Computed values

compound	case	theory	remark	std. dev. over atoms of the initial-state O 1s BE shift [eV]
Al₂O₃ on the cation-terminated In₀.₅Ga₀.₅As(001) surface	mean line of the regular O atoms inside the amorphous Al2O3 in a stack	PBEsol on HSE06 geometries	one small model of the interface; the alloy is an ordered stand-in	0.35